Simulation summary

compound, space group, case, theory, remark, surface energy [J/m2]
Co2PdAl3 (110), P4/mmm, 5.9 Å thin film, SevenNet-l3i5 (machine-learned potential), -, 1.59
MnNiSe3 (0001), R-3, 10.5 Å thin film, DFT (PBEsol), -, 0.15
LiTiTe2, P-3m1, "(11-20) surface, 9.7 Å film", BEEF-vdW, doubtful: it includes the strain energy of another functional's geometry, 0.44
Ca3Zn2Ge4 (010), C2/m, 8.4 Å thin film, r²SCAN+D3(BJ), -, 1.05
HgZnS2 (010), Pmc2_1, 20.7 Å thin film, HSE06 hybrid DFT, -, 0.22
Y2Pt2In (100), P4/mbm, 15.4 Å thin film, r²SCAN+SOC, -, 1.49
PbO2, Pnma, "(001) surface, 5.6 Å film", r2SCAN meta-GGA, -, 1.34
PdNi2 (10-10), P-3m1, 4.5 Å thin film, vdW-DF2, doubtful: it includes the strain energy of another functional's geometry, 1.23
Ta3WRu2, Imma, "(001) surface, 6.7 Å film", DFT (PBEsol), -, 3.12
InAlBP3 (010), Imm2, 5.5 Å thin film, SevenNet-l3i5+D3(BJ) (machine-learned potential), -, 1.03
Hf2PdGe2 (100), P4/mbm, 6.5 Å thin film, DFT-LDA, doubtful: it includes the strain energy of another functional's geometry, 2.10
CuIn (100), I4/m, 4.7 Å thin film, HSE06 hybrid DFT, doubtful: it includes the strain energy of another functional's geometry, 0.77
LuPtP (11-20), P-6m2, 8.1 Å thin film, r2SCAN meta-GGA, -, 1.52
LaTaSi3, P63/mmc, "(11-20) surface, 9.3 Å film", DFT (PBEsol), -, 1.86
SrMnSi, P4/nmm, "(100) surface, 5.9 Å film", HSE06 hybrid DFT, doubtful: it includes the strain energy of another functional's geometry, 1.12
wurtzite AlP (11-20), P6_3mc, 7.7 Å thin film, r2SCAN meta-GGA, -, 0.94